First-principles data

## BiRuY [F-43m, cubic], neutral vacancy on the Y sublattice (V_Y), 24-atom cell
DFT-PBE results
mean radial displacement of the defect's first coordination shell (positive outward): -0.079 Å
largest host-atom relaxation distance: 0.079 Å

## zinc diselenite [Pbcn, orthorhombic], neutral vacancy on the O sublattice (V_O) (site 2 of 3), 32-atom cell
DFT-PBEsol results
mean radial displacement of the defect's first coordination shell (positive outward): -0.116 Å
largest host-atom relaxation distance: 0.194 Å

## MoSe₄Te₄W₃ [P3m1, trigonal], neutral vacancy on the Te sublattice (V_Te) (site 4 of 4), 36-atom cell
rev-vdW-DF2 results
mean radial displacement of the defect's first coordination shell (positive outward): -0.021 Å
largest host-atom relaxation distance: 0.029 Å

## LiPS₃ [C2/m, monoclinic], neutral P antisite on the Li site (P_Li), 30-atom cell
DFT-PBE results
mean radial displacement of the defect's first coordination shell (positive outward): 0.025 Å
largest host-atom relaxation distance: 0.269 Å

## Al₄MoTi [Amm2, orthorhombic], neutral vacancy on the Al sublattice (V_Al) (site 2 of 4), under -1% of biaxial strain in the (010) plane (on the ordered crystal's own axes), 36-atom cell
DFT-PBEsol results
mean radial displacement of the defect's first coordination shell (positive outward): -0.041 Å
largest host-atom relaxation distance: 0.162 Å

## Fe₂HfMgRe₂ [Pm, monoclinic], neutral vacancy on the Re sublattice (V_Re) (site 3 of 4), 36-atom cell
DFT-PBEsol results
mean radial displacement of the defect's first coordination shell (positive outward): -0.005 Å
largest host-atom relaxation distance: 0.114 Å

## AsIn₃Sb₂ [P3m1, trigonal], neutral Sb antisite on the As site (Sb_As), 24-atom cell
DFT-PBEsol results
mean radial displacement of the defect's first coordination shell (positive outward): 0.120 Å
largest host-atom relaxation distance: 0.165 Å

## AsFeSb [Pmn2₁, orthorhombic], neutral vacancy on the Fe sublattice (V_Fe), 24-atom cell
DFT-PBE results
mean radial displacement of the defect's first coordination shell (positive outward): -0.025 Å
largest host-atom relaxation distance: 0.131 Å

## aluminium selenide [Cc, monoclinic], neutral vacancy on the Se sublattice (V_Se) (site 2 of 3), 30-atom cell
DFT-PBEsol results
mean radial displacement of the defect's first coordination shell (positive outward): -0.021 Å
largest host-atom relaxation distance: 1.196 Å

## F₉LuSc₂ [Cmmm, orthorhombic], neutral vacancy on the F sublattice (V_F) (site 3 of 4), 24-atom cell
DFT-PBEsol results
mean radial displacement of the defect's first coordination shell (positive outward): -0.008 Å
largest host-atom relaxation distance: 0.327 Å

## CoRh [P-6m2, hexagonal], neutral Rh antisite on the Co site (Rh_Co), under +2% of biaxial strain in the (0001) plane, 36-atom cell
DFT-PBEsol results
mean radial displacement of the defect's first coordination shell (positive outward): 0.029 Å
largest host-atom relaxation distance: 0.031 Å

## AsGaSc₂Ta₂ [F222, orthorhombic], neutral Sc antisite on the Ga site (Sc_Ga), 36-atom cell
DFT-PBE results
mean radial displacement of the defect's first coordination shell (positive outward): 0.065 Å
largest host-atom relaxation distance: 0.091 Å